Calculated properties

## O3-NaScO2, +2% biaxial strain parallel to (0001), zero out-of-plane strain
PW91 results
electron effective mass: 1.31 m_e

## cubic BaF2, at p = 10 GPa
GGA-PBEsol results
electron effective mass: 0.47 m_e

## orthorhombic InGaAlAs3 in Imm2
MS2 results
electron effective mass: 0.07 m_e

## InAlN2 in R3m, -0.8% biaxial strain in the (0001) plane
r2SCAN meta-GGA results
electron effective mass: 0.17 m_e

## tetragonal LiBGeS4 in I-4
DFT-LDA results
electron effective mass: 0.75 m_e

## tetragonal CsAuBr3 perovskite in I4/mmm
GGA-PBEsol results
electron effective mass: 0.12 m_e

## tetragonal YGaN2 in P-4m2, (110) biaxial strain, ε = +1.5%
GGA-PBEsol results
electron effective mass: 0.22 m_e